Simulation summary

## monoclinic AgCdInS3 [Cm]
DFT-HSE06 results
calculated least direct gap: 1.24 eV

## triclinic K2SrTh2Mo6O24 [P-1]
DFT-HSE06 results
calculated least direct gap: 4.17 eV
calculated band gap with spin-orbit coupling: 4.15 eV
density: 5.28 g/cm³
energy above competing phases: 52 meV/atom